At the r2SCAN+rVV10 level, rock salt Al0.75Sc0.25N with Be on 8.33% of the cation sites and O on 8.33% of the anion sites (stress-free, one quasi-random Al32Sc12Be4N44O4 cell) (remark: not checked against measurements) shows an a-axis length of 4.165 Å.

According to r2SCAN on HSE06 geometries, the C-Zr pair (C$_\text{O}$–Zr$_\text{Hf}$) in o-HfO$_2$ [#29] (charge -1, spin 1/2, on the O site with 4 Hf at a mean 2.18 Å, about C1 symmetry, nucleus: Hf with 7 O at 2.04 to 2.25 Å, 4.22 Å from the atom with the most spin) (remark: this charge is never the stable one; the electron may be partly the host's own; the isotropic part lacks core polarization) has an A$_{iso}$(¹⁷⁷Hf) of 9.88 MHz and a dipolar ¹⁷⁷Hf hyperfine coupling constant T (A∥ = a$_{iso}$ + 2T) of 0.58 MHz.

At the r2SCAN ΔSCF level, Na on Zn's site next to a vacancy of Zn in zinc-blende ZnS [F-43m] (charge -1, atom: Zn with 4 S at 2.30 to 2.41 Å and 1 Na at 2.97 Å, 3.0 Å from the defect) (remark: such values missed their lab check, which had only other elements) shows a Zn 2p core-electron binding energy shift (ΔCEBE) relative to the pristine lattice of -0.69 eV, an initial-state contribution to the Zn 2p core-level shift relative to the perfect crystal of -0.65 eV and a final-state relaxation contribution to the Zn 2p BE shift from the perfect-lattice value of -0.04 eV.

At the r2SCAN level, an In atom (bonded to 5 O; to 6 O without the defect; 2.13 Å from the defect) at an O vacancy with one H 2.6 Å away (charge -1; as H on metal; the missing O was bonded to 2 In and 2 Zn; the metals nearest to the vacant site are Zn at 1.6 Å, In at 1.9 Å, In at 2.1 Å, Zn at 2.5 Å and Zn at 3.5 Å) in amorphous In-Ga-Zn-O (In:Ga:Zn = 2:1:1) (remark: not checked against measurements; a learned potential made the glass; metals trap two of the electrons, and in HSE06 such forms are almost never as stable as charge +1; without the cell's charged background, about 0.2 eV higher per unit of positive charge; with the core hole its sign may differ) shows an initial-state In 1s core-level binding energy shift relative to the In average in the defect-free film of 0.63 eV and a ΔE$_B$(In 1s, initial state) with respect to the same site in the defect-free cell of 0.55 eV.